DFT results

DFT (PBE) predicts that a neutral Y vacancy in Y3SiF5 (P-62m) (27-atom cell) (remark: doubtful) has a net spin moment of the cell of 1 μB.
MS2 gives F substituting for O in TiSiO4 (F-43m) (25% F) a net spin moment of the cell of 1 μB and a largest spin moment on one atom of 0.824 μB.
r²SCAN+D3(BJ) predicts that zinc replacing gallium (site 3 of 4) in trigonal Ga₄TeSe₂S (P3m1) (site fraction 1/16) (remark: doubtful) has a net spin moment of the cell of 0.289 μB and a largest spin moment on one atom of 0.014 μB.
DFT (PBEsol) gives carbon replacing nitrogen (site 5 of 8) in monoclinic GeSi₅N₈ (Pm) (C doping level: 6.25%) a net spin moment of the cell of 0.999 μB and a largest spin moment on one atom of 0.341 μB.
PBE+D3(BJ) predicts that aluminum replacing mercury in tetragonal K₂HgO₂ (I4/mmm) (site fraction 1/5) has a net spin moment of the cell of 1 μB and a largest spin moment on one atom of 0.402 μB.
r²SCAN+D3(BJ) gives a neutral S-on-Ga antisite in In3GaSe2S2 (R3m) (under +2.4% of biaxial strain in the (0001) plane (on the ordered crystal's own axes), 32-atom cell) (remark: doubtful) a net spin moment of the cell of 0.400 μB and a largest spin moment on one atom of 0.085 μB.
DFT-LDA gives nitrogen replacing oxygen (next to 3 Ga) in monoclinic GaAlO₃ (Cm) (N doping level: 5.56%) a net spin moment of the cell of 1 μB and a largest spin moment on one atom of 0.705 μB.
PBE+D3(BJ) gives F substituting for S (site 6 of 6) in Sn2S3Se (P3m1) (1 in 18) (remark: doubtful) a net spin moment of the cell of 0.243 μB and a largest spin moment on one atom of 0.021 μB.